First-principles data

formula; case; theory; remark; result
thermal ALD of WSi2 on Si-terminated tetragonal WSi2(112) from WOF4, then Si2H6; doses: 10 Pa for 2 s then 100 Pa for 10 s, with 5 s purges; a mean-field microkinetic model on optB88-vdW//rev-vdW-DF2 (worse than guessing on published processes); "this model missed its lab check; some by-products' volatility is assumed; saturation is unsure, as dense layers rebuild the surface; no growth of WSi2, with solid SiO2 favoured; that may be false, as this functional puts deposition too far uphill"; "net Si GPC at 100 °C 0.00 atoms/nm²; net W GPC at 100 °C 0.00 atoms/nm²; net Si GPC at 300 °C 0.00 atoms/nm²; net W GPC at 300 °C 0.00 atoms/nm²; net Si GPC at 400 °C 0.00 atoms/nm²; net W GPC at 400 °C 0.00 atoms/nm²"
thermal ALD of TaSi2 on Si-terminated TaSi2(10-12) using Ta((CH3)3CN)(N(CH3)2)3 followed by SiH4; doses: 10 Pa for 2 s then 100 Pa for 10 s, with 5 s purges; a mean-field microkinetic model on r2SCAN+rVV10//rev-vdW-DF2 (worse than guessing on published processes); "this model missed its lab check; growth from the precursor alone may be false; the model has no sink for the precursor's carbon, so any that stays limits growth; saturation is unsure, as dense layers rebuild the surface; no growth of TaSi2, with solid Si3N4 favoured; that may be false, as this functional puts deposition too far uphill"; "net Si GPC at 200 °C 0.00 atoms/nm²; net Ta GPC at 200 °C 0.00 atoms/nm²"
thermal ALD of TiSi2 on Si-terminated C49-TiSi2(021) (axes a < c < b) from TiCl4, then SiHCl3, then H2; doses: 10 Pa for 2 s then 100 Pa for 10 s then 100 Pa for 10 s, with 5 s purges; a mean-field microkinetic model on optB88-vdW//rev-vdW-DF2 (worse than guessing on published processes); "this model missed its lab check; saturation is unsure, as dense layers rebuild the surface; no growth of TiSi2; that may be false, as this functional puts deposition too far uphill"; "net Si GPC at 300 °C -0.044 atoms/nm²; net Ti GPC at 300 °C -0.022 atoms/nm²"